wurtzite gallium nitride in P6<sub>3</sub>mc, F dopant on a N site adjacent to an As dopant on a N site, charge +1, spin 1/2, about C1 symmetry, nucleus: Ga with 4 N at 1.93 to 1.95 Å, 5.1 Å from the atom with the most spin
functional: PBEsol on HSE06 geometries
remark: this charge is never the stable one; the isotropic part lacks core polarization
isotropic hyperfine parameter a(⁶⁹Ga): 56.0 MHz
axial hyperfine coupling constant b of ⁶⁹Ga (with A∥ = a + 2b): 3.21 MHz

zinc-blende GaAs in F-43m, O on As's site next to Te on As's site, charge +1, spin 1/2, about C1 symmetry, nucleus: Ga with 4 As at 2.45 Å, 4.05 Å from the atom with the most spin, the higher in isotropic coupling's size of 2 such
functional: HSE06
remark: this charge is never the stable one; the isotropic part lacks core polarization
isotropic hyperfine parameter a(⁶⁹Ga): 122 MHz
axial hyperfine coupling constant b of ⁶⁹Ga (with A∥ = a + 2b): 5.62 MHz

beta-Ga2O3 in C2/m, Cl on O's site next to N on O's site, charge +1, spin 1/2, on the O site with 3 Ga at a mean 1.91 Å and the O site with 3 Ga at a mean 1.87 Å, about C1 symmetry, nucleus: Ga with 3 O at 1.83 to 1.86 Å and 1 N at 1.90 Å, 1.9 Å from the atom with the most spin
functional: DD-PBE0 on HSE06 geometries
remark: the isotropic part lacks core polarization
isotropic hyperfine parameter a(⁶⁹Ga): -119 MHz
axial hyperfine coupling constant b of ⁶⁹Ga (with A∥ = a + 2b): 2.78 MHz